Relaxed structures from a DFT study of an ordered monolayer of the carboxylic acid C12H25NO2 (R-COOH → RCOO* + H*, R = 11-aminoundecyl, H* on a surface anion) on bare α-Al2O3(0001)

They can include metastable forms, forms that only their symmetry keeps from distorting, and reference structures, such as a clean host or a free molecule. Many lattices were held, and may come from another functional. Learned potentials proposed many of the starting structures, and made any amorphous part.

A slab (8 Al, 12 C, 25 H, 1 N and 14 O atoms), relaxed in rev-vdW-DF2 with the first 5 atoms held:
60
Lattice="4.4914 -1.5559 0 -0.8983 4.6676 0 0 0 42" pbc="T T F"
Al 0.001 0 1
O 2.917 -0.966 1.137
O 1.299 1.069 1.137
O 3.871 1.453 1.137
Al 0.899 2.593 2.002
Al 2.697 0.518 2.301
O -0.213 1.619 3.289
O 2.296 2.111 3.302
O 0.618 4.048 3.306
Al 4.488 -1.553 4.184
Al 0.905 2.594 4.637
O 3.128 -1.068 5.506
O 1.092 0.965 5.521
O 3.866 1.633 5.49
Al 2.666 0.514 6.446
Al -0.862 4.602 6.784
O 1.583 -0.493 7.602
O 2.494 1.963 7.64
O 4.155 -0.062 7.827
Al 1.023 2.606 8.28
H 3.598 -0.123 8.715
O 2.989 0.019 10.127
O 0.987 2.727 10.066
C 1.317 3.853 10.643
H -0.374 4.401 11.757
C 0.674 4.119 11.981
H 2.267 1.471 12.205
H 0.612 3.165 12.532
C 2.26 0.539 12.795
H 3.321 0.264 12.938
H 0.55 1.066 14.017
C 1.609 0.776 14.156
H 2.339 2.796 14.409
H 1.588 -0.17 14.73
C 2.324 1.846 14.977
H 3.386 1.556 15.102
H 0.644 2.383 16.233
C 1.704 2.087 16.353
H 3.345 -0.565 16.599
H 1.689 1.137 16.921
C 2.436 3.151 17.165
H 3.498 2.856 17.275
H 0.774 3.695 18.442
C 1.834 3.392 18.549
H 3.494 0.732 18.799
H 1.818 2.44 19.114
C 3.48 -0.222 19.36
H 0.049 1.029 19.459
H 1.841 0.35 20.65
C 2.891 0.014 20.75
H 3.722 1.992 21.019
H 2.848 -0.944 21.301
C 3.678 1.032 21.569
H 0.235 2.249 21.674
H 2.068 1.668 22.865
C 3.104 1.271 22.961
H 0.463 -0.041 23.281
H 3.022 0.31 23.498
N -0.505 3.711 23.736
H 3.591 2.328 24.664

A slab (8 Al, 12 C, 25 H, 1 N and 14 O atoms), relaxed in rev-vdW-DF2 with the first 5 atoms held:
60
Lattice="4.4914 -1.5559 0 -0.8983 4.6676 0 0 0 42" pbc="T T F"
Al 0.001 0 1
O 2.917 -0.966 1.137
O 1.299 1.069 1.137
O 3.871 1.453 1.137
Al 0.899 2.593 2.002
Al 2.697 0.518 2.301
O -0.214 1.619 3.289
O 2.295 2.11 3.303
O 0.618 4.047 3.306
Al 4.488 -1.554 4.184
Al 0.904 2.594 4.636
O 3.128 -1.068 5.506
O 1.09 0.964 5.521
O 3.866 1.632 5.489
Al 2.666 0.512 6.445
Al -0.862 4.601 6.784
O 1.582 -0.495 7.6
O 2.494 1.96 7.635
O 4.151 -0.064 7.833
Al 1.024 2.603 8.275
H 3.596 -0.123 8.72
O 1.013 2.707 10.056
O 2.999 0.005 10.16
C 1.36 3.805 10.67
H -0.242 4.392 11.896
C 0.78 3.992 12.051
H 0.131 1.959 12.295
H 2.252 0.109 12.569
C 0.708 2.703 12.869
H 1.728 2.287 12.978
H 3.564 1.77 14.142
C 0.091 2.904 14.251
H 3.929 -0.697 14.492
H 0.67 3.659 14.817
C 0.017 1.612 15.059
H 1.036 1.191 15.162
H 2.876 0.654 16.348
C 3.894 0.232 16.447
H 2.342 2.853 16.676
H -0.015 2.537 17.016
C 3.825 -1.067 17.245
H 0.353 0.065 17.337
H 2.198 -0.483 18.547
C 3.22 -0.9 18.637
H 1.686 1.715 18.868
H 3.801 -0.148 19.204
C 2.266 2.468 19.434
H 3.289 2.054 19.523
H 0.628 3.009 20.738
C 1.665 2.631 20.829
H 1.114 0.556 21.08
H 2.221 3.41 21.384
C 1.669 1.337 21.636
H 2.705 0.963 21.734
H 0.012 1.812 22.944
C 1.072 1.482 23.031
H -0.193 4.143 23.325
H 1.604 2.28 23.579
N 1.223 0.23 23.787
H 0.814 0.326 24.72

A slab (8 Al, 12 C, 25 H, 1 N and 14 O atoms), relaxed in rev-vdW-DF2 with the first 5 atoms held:
60
Lattice="4.4914 -1.5559 0 -0.8983 4.6676 0 0 0 42" pbc="T T F"
Al 0.001 0 1
O 2.917 -0.966 1.137
O 1.299 1.069 1.137
O 3.871 1.453 1.137
Al 0.899 2.593 2.002
Al 2.696 0.518 2.302
O -0.214 1.619 3.289
O 2.295 2.111 3.304
O 0.617 4.048 3.305
Al 4.487 -1.553 4.185
Al 0.904 2.594 4.636
O 3.125 -1.066 5.507
O 1.089 0.964 5.523
O 3.866 1.632 5.49
Al 2.664 0.512 6.448
Al -0.862 4.6 6.784
O 1.579 -0.493 7.61
O 2.491 1.96 7.63
O 4.146 -0.063 7.834
Al 1.021 2.602 8.272
H 3.603 -0.134 8.725
O 1.078 2.626 10.053
O 3.061 -0.073 10.211
C 1.533 3.645 10.728
C 1.296 3.567 12.214
H 2.762 1.988 12.348
H 0.39 2.966 12.38
H 2.034 -0.088 12.617
H 4.26 -1.097 12.867
C 2.487 2.897 12.913
H 1.285 1.857 14.371
C 2.164 2.531 14.362
H 3.642 0.967 14.54
H 1.852 3.438 14.915
C 3.31 1.856 15.108
H -0.31 4.093 15.142
H 2.057 0.756 16.483
C 2.93 1.435 16.528
H -0.085 1.426 16.713
H 2.591 2.322 17.097
C -0.434 2.303 17.29
H 0.435 2.986 17.355
H 2.789 -0.387 18.626
C 3.654 0.301 18.695
H 0.65 0.301 18.885
H 3.297 1.176 19.271
C 0.287 1.172 19.465
H 1.149 1.864 19.538
H 2.636 3.114 20.791
C -0.116 0.718 20.867
H 0.523 3.88 21.07
H 3.986 0.024 21.44
C 1.032 0.078 21.641
H 1.871 0.795 21.719
H 3.442 1.966 22.977
C -0.249 4.292 23.045
H 1.334 2.997 23.302
H 0.221 0.475 23.604
N 0.94 3.82 23.77
H 0.688 3.517 24.713

A slab (24 Al, 24 C, 50 H, 2 N and 40 O atoms), relaxed in rev-vdW-DF2 with the first 15 atoms held:
140
Lattice="2.6948 7.7793 0 -5.3896 6.2234 0 0 0 42" pbc="T T F"
Al -0.897 4.668 1
Al -5.389 6.224 1
Al -1.796 9.335 1
O -0.621 3.009 1.137
O -2.472 5.258 1.137
O 0.401 5.737 1.137
O -4.091 7.293 1.137
O -1.519 7.677 1.137
O 1.121 8.369 1.137
O -3.37 9.925 1.137
O -0.498 10.404 1.137
O -2.417 12.344 1.137
Al 0.899 2.594 2.002
Al -3.592 4.149 2.002
Al 0.001 7.261 2.002
Al -1.793 2.071 2.301
Al -2.697 6.743 2.305
Al -3.591 11.413 2.297
O -0.206 1.616 3.294
O -2.197 3.656 3.283
O 0.634 4.046 3.291
O -3.88 5.601 3.296
O -1.121 6.299 3.286
O 1.402 6.785 3.285
O -3.091 8.347 3.325
O -0.295 8.718 3.315
O -2.018 10.953 3.313
Al -0.893 4.654 4.145
Al 2.688 7.778 4.195
Al -1.799 9.347 4.225
Al -0.019 7.295 4.626
Al -0.889 11.911 4.629
Al -4.477 8.806 4.653
O -2.27 5.139 5.436
O 0.205 5.648 5.426
O -0.599 3.22 5.458
O -4.236 7.181 5.538
O -1.574 7.904 5.549
O 1.315 8.258 5.481
O -0.71 10.299 5.547
O -2.394 12.549 5.506
O -3.17 9.835 5.608
Al 1.729 5.272 6.36
Al -2.668 6.642 6.413
Al 0.905 9.818 6.487
Al -0.858 4.692 6.715
Al -5.329 6.209 6.838
Al -1.796 9.353 6.874
O -1.944 3.551 7.541
O -0.391 1.503 7.648
O 0.697 4.318 7.606
O -1.281 6.238 7.598
O 1.594 6.646 7.629
O -3.783 5.793 7.704
O -0.283 8.873 7.682
O -1.99 10.947 7.979
O -3.066 8.463 8.085
Al 0.044 7.234 8.202
Al 0.546 2.758 8.325
Al -3.259 4.266 8.364
H -2.803 11.049 8.521
H -2.625 8.02 8.882
O -0.443 3.162 9.851
O 0.047 7.079 10.002
O -2.596 3.911 10.064
C -1.565 3.229 10.449
O -2.135 7.491 10.432
C -1.012 7.052 10.765
H -0.582 0.711 11.324
H 0.512 4.83 11.502
H 0.413 2.066 11.85
C -1.695 2.502 11.77
H 0.018 9.774 11.769
C -0.539 1.546 12.048
H 1.361 6.273 12.031
C -0.79 6.437 12.138
C 0.501 5.625 12.269
H -1.684 5.83 12.369
H -1.769 3.282 12.555
H -0.802 7.266 12.873
H -4.699 5.477 12.989
H -3.499 9.528 13.024
H -3.756 6.915 13.375
H -2.554 10.965 13.423
C -0.497 0.997 13.473
C 0.699 5.005 13.652
C -4.652 6.341 13.682
H 1.28 8.201 13.701
C -3.428 10.367 13.745
H -0.182 4.387 13.92
H -0.475 1.839 14.194
H 0.746 5.807 14.415
H -3.367 4.043 14.617
H -2.133 8.004 14.612
H -1.075 9.407 14.825
H -2.349 5.466 14.872
C -4.463 5.84 15.112
C -3.177 9.819 15.15
C -1.963 8.895 15.248
C -3.24 4.936 15.263
H -2.674 13.071 15.44
H -4.076 9.271 15.495
H -4.365 6.707 15.796
H -3.047 10.666 15.852
H -0.704 6.58 16.143
H -1.978 2.639 16.167
H 0.416 7.938 16.301
H -0.883 4.013 16.353
C -2.966 4.487 16.698
C -1.656 8.445 16.678
C -1.778 3.53 16.794
C -0.48 7.472 16.759
H -2.551 7.967 17.122
H -1.169 11.78 17.123
H -2.775 5.378 17.328
H -1.442 9.335 17.302
H -0.505 1.222 17.63
H 0.796 5.164 17.599
H 0.617 2.575 17.8
H 1.923 6.515 17.762
C -1.453 3.076 18.218
C 1.032 6.048 18.223
C -0.144 7.023 18.183
C -0.273 2.105 18.258
H -1.04 6.561 18.64
H 0.346 10.387 18.667
H -1.229 3.962 18.843
H 0.088 7.911 18.802
H -4.387 6.076 19.11
H -3.027 10.061 19.057
C 1.4 5.577 19.626
N -4.141 6.94 19.604
N -2.814 10.918 19.578
C 0.096 1.629 19.659
H -0.804 1.183 20.137
H 0.507 5.107 20.095
H 0.383 2.498 20.279
H 1.66 6.451 20.251
H -3.853 6.66 20.544
H -2.541 10.621 20.519

A slab (24 Al, 24 C, 50 H, 2 N and 40 O atoms), relaxed in rev-vdW-DF2 with the first 15 atoms held:
140
Lattice="1.7966 12.4468 0 -4.4914 1.5559 0 0 0 42" pbc="T T F"
Al -4.49 1.556 1
Al -0.897 4.668 1
Al -1.796 9.335 1
O -1.574 0.59 1.137
O -3.192 2.625 1.137
O -0.621 3.009 1.137
O -2.472 5.258 1.137
O 0.401 5.737 1.137
O -1.519 7.677 1.137
O 1.121 8.369 1.137
O -0.498 10.404 1.137
O -2.417 12.344 1.137
Al -3.592 4.149 2.002
Al 0.001 7.261 2.002
Al -0.897 11.929 2.002
Al -1.796 2.078 2.298
Al -2.698 6.743 2.296
Al 0.903 9.85 2.308
O -0.221 1.612 3.296
O -2.209 3.661 3.285
O -3.899 5.596 3.281
O -1.125 6.304 3.279
O -3.084 8.34 3.297
O -0.277 8.717 3.305
O -1.993 10.953 3.317
O 0.513 11.446 3.324
O -1.163 13.383 3.309
Al -4.467 1.569 4.199
Al -0.922 4.678 4.157
Al -1.791 9.32 4.205
Al -3.633 4.16 4.633
Al 0.003 7.251 4.635
Al -0.855 11.923 4.643
O -2.308 5.15 5.439
O 0.195 5.615 5.435
O -3.432 2.541 5.546
O -0.688 3.173 5.49
O -1.49 7.899 5.54
O -3.181 9.823 5.499
O -2.38 12.575 5.471
O -1.374 0.49 5.564
O -0.647 10.252 5.566
Al -2.724 6.726 6.444
Al 1.016 9.887 6.35
Al -1.881 2.097 6.486
Al -0.967 4.631 6.72
Al -1.799 9.274 6.848
Al 1.789 12.427 6.844
O 0.571 4.245 7.503
O -2.946 1.071 7.641
O -1.382 6.13 7.628
O -2.953 8.189 7.615
O -2.081 3.547 7.684
O -2.225 10.828 7.655
O 0.625 11.254 7.659
O -0.317 1.544 7.937
O -0.37 8.617 8.165
Al -0.937 11.879 8.213
Al -3.489 4.357 8.305
Al 0.01 6.799 8.358
H 0.303 9.227 8.546
H -0.832 1.337 8.8
O 0.264 5.776 9.897
O -3.497 5.155 9.996
O -1.055 11.961 10.014
O -1.335 1.159 10.321
C -3.555 6.369 10.414
C -0.542 12.952 10.691
H -1.866 7.263 11.249
C -2.749 6.719 11.645
H 1.494 10.542 11.633
H -3.528 1.884 11.701
H -1.762 4.814 11.905
C -1.271 13.355 11.954
H -3.322 7.467 12.219
H -1.207 10.541 12.439
H 0.341 2.851 12.48
C -2.311 5.549 12.519
C -2.34 12.395 12.47
H -2.309 1.123 12.727
H 0.923 8.375 13.029
C -3.474 4.856 13.232
C -1.781 11.15 13.162
H 1.515 11.383 13.191
H -1.598 5.932 13.273
H -2.327 3.081 13.668
H 0.417 4.052 13.78
C -2.877 10.304 13.812
H -1.062 11.465 13.945
H -0.302 1.028 14.035
H -1.754 8.454 13.997
C -3.001 3.775 14.202
H 1 9.398 14.467
H 0.33 6.388 14.563
C -2.352 9.131 14.639
C -4.145 2.986 14.838
H -2.384 4.238 14.998
H -3.054 1.139 15.126
C -3.466 8.344 15.328
H -0.296 2.114 15.425
H -1.651 9.515 15.407
H -2.36 6.498 15.596
H 0.785 11.58 15.594
C -3.673 1.835 15.726
H 0.421 7.482 15.945
H -0.28 4.458 16.114
C -2.965 7.197 16.205
C 1.471 11.952 16.382
H -2.998 2.227 16.512
H -1.95 11.638 16.601
C 0.394 4.876 16.888
H -2.274 7.6 16.971
H 0.868 12.633 17.011
H 0.109 9.643 17.081
H -3.011 4.587 17.211
C -2.546 12.328 17.231
H -0.226 5.583 17.474
H -0.977 2.609 17.663
C -3.625 5.296 17.798
C 0.792 10.003 17.877
H -1.852 12.689 18.016
H -2.632 9.688 18.102
C -0.295 2.987 18.447
H -0.602 7.73 18.507
H 0.194 10.698 18.497
H -2.951 5.699 18.581
H -3.752 2.662 18.698
C 1.248 8.815 18.725
H -0.893 3.689 19.063
C 0.144 1.807 19.308
C 0.085 8.035 19.33
H -3.468 7.766 19.53
H -2.582 10.716 19.541
N -1.028 1.074 19.81
H -0.501 8.692 19.995
H -3.672 3.733 20.113
N 0.572 6.904 20.132
H 1.052 12.671 20.302
H -1.548 1.646 20.481
H -0.203 6.432 20.604

A slab (24 Al, 24 C, 50 H, 2 N and 40 O atoms), relaxed in rev-vdW-DF2 with the first 15 atoms held:
140
Lattice="2.6948 7.7793 0 -5.3896 6.2234 0 0 0 42" pbc="T T F"
Al -0.897 4.668 1
Al -5.389 6.224 1
Al -1.796 9.335 1
O -0.621 3.009 1.137
O -2.472 5.258 1.137
O 0.401 5.737 1.137
O -4.091 7.293 1.137
O -1.519 7.677 1.137
O 1.121 8.369 1.137
O -3.37 9.925 1.137
O -0.498 10.404 1.137
O -2.417 12.344 1.137
Al 0.899 2.594 2.002
Al -3.592 4.149 2.002
Al 0.001 7.261 2.002
Al -1.797 2.076 2.302
Al 1.798 5.192 2.304
Al -2.694 6.736 2.302
O -0.207 1.615 3.3
O -2.186 3.665 3.305
O 0.614 4.042 3.297
O -3.891 5.615 3.31
O -1.121 6.301 3.293
O 1.394 6.779 3.287
O -3.084 8.348 3.307
O -0.277 8.71 3.289
O -2.028 10.944 3.324
Al -0.896 4.694 4.205
Al 2.66 7.765 4.216
Al -1.759 9.314 4.191
Al -4.488 8.823 4.537
Al -0.003 7.252 4.663
Al -0.917 11.935 4.657
O -0.56 3.188 5.541
O -2.28 5.155 5.457
O 0.216 5.627 5.486
O -1.526 7.92 5.537
O 1.287 8.281 5.499
O -0.697 10.272 5.491
O -2.438 12.586 5.502
O -4.253 7.296 5.587
O -3.287 9.762 5.652
Al -1.799 2.092 6.494
Al -2.679 6.686 6.488
Al 1.782 5.249 6.604
Al -0.937 4.7 6.831
Al -1.774 9.399 6.805
Al 2.669 7.776 6.864
Al 0.852 2.644 7.236
O -0.427 1.562 7.643
O -2.11 3.569 7.584
O -3.858 5.814 7.635
O -1.309 6.247 7.619
O 0.591 4.285 7.683
O 1.533 6.705 7.706
O -2.149 10.913 7.669
O -2.934 8.267 7.754
O -0.293 8.877 7.802
Al -3.593 4.217 8.278
Al -0.01 7.13 8.33
H -0.21 9.442 8.702
H -2.714 8.017 8.753
O -3.39 4.275 10.091
O -0.239 7.073 10.08
O -0.13 9.878 10.075
O -2.39 7.77 10.215
C -1.338 7.339 10.736
C -0.26 10.974 10.67
H 1.197 9.193 11.906
H -0.471 2.838 12.002
H -0.112 5.267 12.018
C -2.593 3.249 12.14
H 0.878 6.7 12.204
C -1.237 7.091 12.229
C -1.371 2.37 12.442
H -2.452 4.297 12.448
C -0.036 6.214 12.583
H -2.196 6.662 12.567
H -1.161 8.084 12.715
H -0.782 10.651 12.693
H -0.081 0.241 13.506
H 1.254 4.09 13.631
H -4.416 7.862 13.713
H -3.124 11.744 13.841
C -1.134 2.08 13.923
C 0.067 1.151 14.121
C 0.151 5.894 14.063
C 1.379 4.999 14.253
H 0.655 9.386 14.354
H -0.98 3.02 14.489
H -0.748 5.387 14.466
H 0.269 6.828 14.648
H -4.065 5.105 15.095
H -2.713 8.966 15.179
H -2.979 6.485 15.293
H -1.636 10.355 15.367
C -5.07 6.96 15.572
C -3.884 6.005 15.716
C -3.727 10.805 15.693
C -2.528 9.863 15.804
H 2.104 8.033 15.978
H 0.768 4.084 16.114
H 0.492 1.637 16.193
H 1.838 5.48 16.316
H -2.629 3.712 16.63
H -1.256 7.566 16.682
H -1.52 5.074 16.818
H -0.141 8.925 16.857
C -3.597 5.574 17.156
C -2.213 9.425 17.234
C -2.422 4.602 17.256
C -1.036 8.452 17.309
H -1.803 12.883 17.596
H -3.106 8.953 17.688
H -3.387 6.47 17.772
H -1.994 10.318 17.851
H -1.145 2.297 18.1
H 0.238 6.136 18.136
H -0.031 3.654 18.289
H 1.365 7.486 18.303
C -0.925 3.178 18.734
C -2.107 4.147 18.683
C -0.703 7.992 18.729
C 0.474 7.017 18.764
H -3.007 3.679 19.126
H -1.598 7.524 19.18
H -1.887 5.033 19.309
H -0.474 8.875 19.356
H -4.978 7.201 19.556
H -3.638 10.986 19.627
N 0.611 1.826 20.097
C -0.571 2.701 20.138
N -3.393 11.854 20.114
C 0.843 6.542 20.165
H -1.466 2.223 20.595
H -0.058 6.097 20.642
H -0.324 3.573 20.771
H 1.128 7.412 20.783
H -4.521 7.738 21.036
H -3.103 11.581 21.056

A slab (24 Al, 24 C, 50 H, 2 N and 40 O atoms), relaxed in rev-vdW-DF2 with the first 15 atoms held:
140
Lattice="2.6948 7.7793 0 -5.3896 6.2234 0 0 0 42" pbc="T T F"
Al -0.897 4.668 1
Al -5.389 6.224 1
Al -1.796 9.335 1
O -0.621 3.009 1.137
O -2.472 5.258 1.137
O 0.401 5.737 1.137
O -4.091 7.293 1.137
O -1.519 7.677 1.137
O 1.121 8.369 1.137
O -3.37 9.925 1.137
O -0.498 10.404 1.137
O -2.417 12.344 1.137
Al 0.899 2.594 2.002
Al -3.592 4.149 2.002
Al 0.001 7.261 2.002
Al -2.694 6.739 2.303
Al 0.894 9.853 2.303
Al -3.59 11.413 2.302
O -0.21 1.617 3.3
O -2.18 3.664 3.323
O 0.6 4.041 3.294
O -3.883 5.61 3.313
O -1.118 6.292 3.287
O 1.401 6.772 3.296
O -3.092 8.349 3.3
O -0.278 8.712 3.282
O -2.024 10.947 3.322
Al -0.897 4.701 4.201
Al 2.674 7.77 4.213
Al -1.764 9.318 4.215
Al 0.893 2.594 4.523
Al 0.004 7.258 4.654
Al -0.9 11.913 4.661
O -2.294 5.159 5.5
O 0.205 5.606 5.49
O -1.526 7.893 5.472
O 1.3 8.265 5.485
O -0.708 10.273 5.507
O -2.403 12.587 5.528
O -0.536 3.165 5.62
O -4.269 7.254 5.579
O -3.304 9.788 5.591
Al 1.798 5.239 6.517
Al -2.622 6.761 6.509
Al 0.836 9.807 6.608
Al -0.983 4.695 6.818
Al 2.608 7.746 6.838
Al -1.79 9.322 6.87
Al 0.868 2.539 7.142
O -2.097 3.563 7.636
O -2.962 8.197 7.634
O -2.219 10.879 7.649
O -0.413 1.506 7.673
O 0.586 4.215 7.689
O -1.287 6.214 7.684
O 1.483 6.651 7.658
O -0.301 8.862 7.726
O -3.891 5.768 7.772
Al -0.025 7.251 8.348
Al -0.924 11.803 8.322
H 0.62 4.521 8.711
H -3.776 6.275 8.688
O -3.594 4.216 10.09
O 0.606 4.873 10.059
O 0.212 7.096 10.145
O -3.492 6.465 10.217
C -3.353 5.339 10.736
C 0.612 5.971 10.667
H -1.207 3.881 11.712
H -2.612 10.885 11.75
H -0.009 10.799 12.035
H 1.277 3.842 12.122
C 1.114 5.984 12.098
C -2.892 5.163 12.165
H 1.71 6.903 12.244
C -2.092 3.873 12.374
H -2.324 6.065 12.448
C -3.494 10.93 12.414
H -3.799 5.156 12.803
H 0.232 6.095 12.76
H 0.009 2.345 13.324
H -1.393 9.449 13.377
H -2.919 8.605 13.626
H 1.178 9.274 13.562
C -1.657 3.635 13.817
C -3.052 10.747 13.864
C -0.893 2.317 13.965
C -2.291 9.426 14.024
H -1.024 4.473 14.172
H -2.411 11.589 14.192
H -2.546 3.624 14.478
H 1.456 4.53 14.534
H -4.181 6.973 14.901
H -0.182 7.85 14.926
H -1.701 6.962 15.104
H 2.385 7.642 15.088
C -0.488 1.993 15.401
C -5.096 6.909 15.522
C -1.095 7.777 15.55
C -1.874 9.09 15.453
H 0.122 2.824 15.807
H -1.256 9.912 15.864
H -1.394 1.94 16.037
H -2.774 9.03 16.097
H -2.996 5.347 16.422
H 1.01 6.194 16.428
H -0.491 5.274 16.586
H -1.801 12.208 16.591
C -3.908 5.252 17.044
C 0.097 6.093 17.047
C -4.712 6.549 16.958
C -0.705 7.392 16.977
H -4.127 7.373 17.41
H -0.116 8.207 17.441
H -1.622 7.29 17.59
H 2.454 8.012 17.57
H -1.801 3.671 17.866
H -3.192 10.715 17.877
H 0.696 3.575 18.029
H -0.596 10.521 18.044
C -2.702 3.559 18.5
C 1.288 4.383 18.499
C -3.506 4.858 18.466
C 0.496 5.69 18.467
H -2.924 5.681 18.923
H 1.085 6.506 18.928
H -0.415 5.587 19.088
H -1.722 12.529 19.087
H -0.656 1.973 19.309
H -2.125 8.944 19.319
N -1.53 1.857 19.834
N -3.005 8.861 19.84
C -2.271 3.125 19.897
C -3.694 10.159 19.898
H -1.701 3.954 20.372
H -3.092 10.965 20.374
H 0.792 3.809 20.521
H -0.472 10.741 20.523
H -1.26 1.543 20.769
H -2.753 8.538 20.777

A slab (16 Al, 12 C, 25 H, 1 N and 26 O atoms), relaxed in rev-vdW-DF2 with the first 10 atoms held:
80
Lattice="2.6948 7.7793 0 -4.4914 1.5559 0 0 0 42" pbc="T T F"
Al -4.49 1.556 1
Al -0.897 4.668 1
O -1.574 0.59 1.137
O -3.192 2.625 1.137
O -0.621 3.009 1.137
O -2.472 5.258 1.137
O 0.401 5.737 1.137
O -1.519 7.677 1.137
Al -3.592 4.149 2.002
Al 0.001 7.261 2.002
Al -1.797 2.07 2.303
Al -2.69 6.747 2.3
O -0.201 1.621 3.293
O -2.172 3.668 3.318
O 0.623 4.04 3.307
O -1.124 6.282 3.302
O 1.39 6.777 3.292
O -0.295 8.729 3.308
Al -0.881 4.672 4.214
Al 2.67 7.778 4.211
Al -3.577 4.137 4.569
Al -0.001 7.277 4.65
O -1.373 0.49 5.46
O 0.166 5.624 5.499
O -1.531 7.878 5.491
O -3.349 2.584 5.583
O -0.546 3.178 5.565
O -2.302 5.135 5.569
Al 1.743 5.249 6.45
Al -1.786 1.986 6.58
Al -0.843 4.656 6.855
Al -1.803 9.246 6.854
Al -3.572 4.075 7.357
O 1.453 6.649 7.582
O -2.949 1.053 7.656
O -0.385 1.462 7.693
O -1.972 3.544 7.689
O 0.716 4.213 7.655
O -1.2 6.2 7.84
H -1.889 6.124 8.543
Al 0.139 7.381 8.586
O -1.368 7.695 9.838
H -3.023 2.332 9.9
O 1.274 7.404 10.065
H -0.563 2.268 10.15
C -1.942 8.792 10.152
C -3.794 2.146 10.674
H -2.784 4.711 10.841
C -0.036 1.875 11.039
H -0.19 4.729 11.148
H -3.229 1.748 11.539
C 0.927 2.925 11.595
H -0.814 1.657 11.791
C 0.241 4.218 12.032
H -2.45 6.967 12.113
H 0.092 6.99 12.379
H -3.023 4.049 12.461
H -0.615 3.972 12.691
C 1.184 5.167 12.767
C 0.515 6.454 13.249
H 2.331 7.621 13.347
H -2.368 1.399 13.633
H -2.875 6.189 13.638
H -0.341 6.2 13.903
C 1.472 7.378 14.001
H -0.081 2.107 14.388
C -1.868 0.897 14.486
H -2.057 3.646 14.768
H 1.902 6.839 14.868
C -0.875 1.869 15.123
H 0.02 8.442 15.207
H 0.26 4.366 15.433
C -1.522 3.165 15.612
H -1.646 5.86 15.886
H -0.363 1.371 15.968
C -0.522 4.158 16.196
H -2.29 2.943 16.375
N -1.213 5.365 16.672
H 0 3.705 17.055
H -0.551 6.015 17.102

A slab (16 Al, 12 C, 25 H, 1 N and 26 O atoms), relaxed in rev-vdW-DF2 with the first 10 atoms held:
80
Lattice="2.6948 7.7793 0 -4.4914 1.5559 0 0 0 42" pbc="T T F"
Al -4.49 1.556 1
Al -0.897 4.668 1
O -1.574 0.59 1.137
O -3.192 2.625 1.137
O -0.621 3.009 1.137
O -2.472 5.258 1.137
O 0.401 5.737 1.137
O -1.519 7.677 1.137
Al -3.592 4.149 2.002
Al 0.001 7.261 2.002
Al -1.796 2.072 2.304
Al -2.693 6.744 2.301
O -0.211 1.62 3.299
O -2.189 3.667 3.303
O 0.618 4.043 3.302
O -1.116 6.286 3.295
O 1.398 6.779 3.299
O -0.286 8.716 3.302
Al -0.895 4.669 4.18
Al 2.691 7.779 4.202
Al -3.588 4.136 4.622
Al 0.005 7.271 4.635
O -1.376 0.48 5.498
O -3.363 2.524 5.533
O -0.61 3.2 5.52
O -2.29 5.154 5.522
O 0.195 5.629 5.504
O -1.52 7.874 5.497
Al -1.795 2.03 6.533
Al 1.771 5.22 6.452
Al -0.875 4.64 6.763
Al -1.781 9.294 6.814
O -2.952 1.094 7.68
O -0.4 1.486 7.714
O -1.988 3.566 7.696
O 0.653 4.241 7.666
O -1.255 6.217 7.708
O 1.562 6.644 7.65
Al -3.589 4.119 7.862
Al 0.107 7.304 8.304
H -1.742 6.028 8.621
O -1.942 5.754 10.064
O -0.037 6.965 10.083
C -0.887 6.138 10.635
H 0.559 3.878 11.219
H -1.192 3.606 11.345
C -0.322 4.051 11.862
C -0.551 5.572 11.988
H 0.336 6.077 12.4
H -0.677 1.394 12.502
H -3.427 3.257 12.482
H -1.407 5.76 12.661
C 0.145 1.862 13.079
C -0.123 3.364 13.21
H 2.411 6.969 13.739
H -1.019 3.522 13.84
H 0.718 3.84 13.753
H -0.334 8.807 13.755
C -1.265 8.99 14.33
C 0.279 1.16 14.431
H -0.638 1.336 15.027
H -3.383 3.182 15.003
H -1.778 6.354 14.979
H -0.026 6.586 15.036
C -0.963 6.791 15.591
C -1.17 8.302 15.695
H -1.581 4.149 16.177
H 0.176 4.344 16.216
H 2.392 6.949 16.265
H -0.344 8.752 16.279
C -0.751 4.555 16.785
C -0.916 6.068 16.938
H 0.165 2.094 17.323
H -1.847 6.282 17.5
H -0.088 6.479 17.547
N -0.668 2.347 17.864
C -0.706 3.797 18.106
H -0.611 1.83 18.744
H -1.621 4.017 18.686
H 0.15 4.173 18.709
